We ran HSE06 on monoclinic Al5As7Ga3P in Pm, No. 6 (uniaxial strain ε = -0.8% along [001]) and found that its theoretical minimum direct energy gap is 1.907 eV, its E_strained − E_unstrained is 0.673 meV/atom and its uniaxial stress σ (positive in tension) is -1.128 GPa.